According to PBE+U, TiEuO₃ [I4/mcm, no. 140] has a calculated band gap on the k-point mesh, which may exceed the true gap (0 if below 0.1 eV) of 0.23 eV.
At the r2SCAN level, Ga₆La [Pm3̄m, no. 221] shows an atomic volume of 28.2 Å³ per atom.